1. diamond cubic elemental silicon, lattice vacancy (V(Si)), charge -1, spin 1/2, about C2v symmetry, nucleus: Si with 4 Si at 2.36 to 2.38 Å, 4.05 Å from the atom with the most spin, mean of 2 alike: r2SCAN on HSE06 geometries (remark: not the lowest state that a search found; the ground state is unsure; rough, as it's sensitive to the k-mesh; the isotropic part lacks core polarization) isotropic ²⁹Si hyperfine coupling a -25.6 MHz, axial ²⁹Si hyperfine coupling b (A∥ = a + 2b) -3.88 MHz